DFT results

Crystal	Functional	Remark	Result
YH2(111) (Fm-3m) on top of FeF2(110) (P42/mnm)	r2SCAN+rVV10 with HSE06 band edges	this method failed a lab check: a barrier's change between two metals on one substrate	φ_Bn 1.47 eV; φ_Bp 2.24 eV
amorphous Ta0.8Mg0.2O1.34N0.57 on GaN	DFT-r2SCAN	a learned potential made the glass	mass density of the insulator 7.204 g/cc; insulator's high-frequency relative permittivity ε_∞ 4.694
Cs(100) (Im-3m) on top of BaZrO3(100) (Pm-3m)	r2SCAN+rVV10 with HSE06 band edges	this method failed a lab check: a barrier's change between two metals on one substrate	φ_Bn 0.10 eV; φ_Bp 4.57 eV
interface between TiGe2 and AlN(000-1)	r2SCAN with HSE06 band edges	this method failed its lab check	φ_Bn 2.28 eV; φ_Bp 3.33 eV